First-principles data

## CaSi$_2$B$_2$O$_8$ in P$\bar{3}$
r²SCAN results
net magnetic moment: 0.00 μB per atom

## PdAs2 in Pnnm
r²SCAN results
net magnetic moment: 0.00 μB per atom

## BiMnTiO$_5$ in Pbam
r2SCAN+U results
net magnetic moment: 0.00 μB per atom

## Hg$_2$In$_3$ in I$\bar{4}$3d
r²SCAN results
net magnetic moment: 0.00 μB per atom

## spinel MnIn$_2$O$_4$
r2SCAN+U results
net magnetic moment: 0.00 μB per atom

## CdZnP$_4$ in Pc
r2SCAN+rVV10 results
net magnetic moment: 0.00 μB per atom

## Cs$_4$B$_6$Sb$_{11}$ in F23
HSE06 results
net magnetic moment: 0.00 μB per atom

## Cu$_2$MoO$_4$ in R$\bar{3}$
r2SCAN+U results
net magnetic moment: 0.00 μB per atom

## Sc2Ti2N3 in C2/m
r²SCAN results
net magnetic moment: 0.00 μB per atom

## GeSi$_2$As in R$\bar{3}$m
r2SCAN+D4 results
net magnetic moment: 0.00 μB per atom

## Hf$_4$V$_3$C$_3$Cl$_8$ in P$\bar{3}$m1
r²SCAN results
net magnetic moment: 0.00 μB per atom

## NaYO$_2$ in R$\bar{3}$m
r²SCAN results
net magnetic moment: 0.00 μB per atom